Task: estimate the DFT (PBEsol) result for CrSbO4 [Cmcm] (remark: not the ground state).
Answer: magnetic moment per atom 0.5 μB per atom

Q: What does r2SCAN meta-GGA give for TlMnHf2F11 [C2/m]?
A: The magnetic moment per atom is 0.3 μB per atom.

Q: What does SCAN give for MnFe2Co [Cmmm] (+3% biaxial strain in the (100) plane)?
A: The magnetic moment per atom is 2.1 μB per atom.

Q: What does DFT (PBE) give for Fe4Pd [I4/mmm] (on the lattice of Fe4Ni)?
A: The magnetic moment per atom is 2.0 μB per atom.

Task: estimate the DFT (PBE) result for LiErSe2 [R-3m] (-1.2% biaxial strain in the (0001) plane).
Answer: magnetic moment per atom 0.7 μB per atom

Q: What does WC give for CoCu [P4/nmm]?
A: The magnetic moment per atom is 0.7 μB per atom.

Q: What does DFT (PBEsol) give for Ni8CP [P4/mmm]?
A: The magnetic moment per atom is 0.2 μB per atom.

Q: What does DFT (PBEsol) give for Mn2FeNi [P4/mmm] (-2.25% (100) biaxial strain, out-of-plane dimension fixed)?
A: The magnetic moment per atom is 1.8 μB per atom.

Q: What does r²SCAN+D3(BJ) give for LaEuAl8 [Cmmm]?
A: The magnetic moment per atom is 0.7 μB per atom.

Task: estimate the r2SCAN meta-GGA result for CrSe [Fm-3m] (at 3 GPa).
Answer: magnetic moment per atom 2.0 μB per atom

Task: estimate the r2SCAN meta-GGA result for NaTlMnO2 [P21/c].
Answer: magnetic moment per atom 0.0 μB per atom

Task: estimate the DFT (PBEsol) result for Mn3SSe2 [C2/m] (+4.5% biaxial strain in the (010) plane, other dimensions held).
Answer: magnetic moment per atom 0.0 μB per atom

Task: estimate the PBE+U result for Pb2TiMnO6 [P4/mmm].
Answer: magnetic moment per atom 0.3 μB per atom

Q: What does DFT (PBE) give for CaMnO3 [R-3]?
A: The magnetic moment per atom is 0.0 μB per atom.

Task: estimate the PBE+U result for Ba2MnB6O12 [R-3].
Answer: magnetic moment per atom 0.2 μB per atom

Task: estimate the r2SCAN meta-GGA result for BaLa2FeO5 [P4/mbm].
Answer: magnetic moment per atom 0.4 μB per atom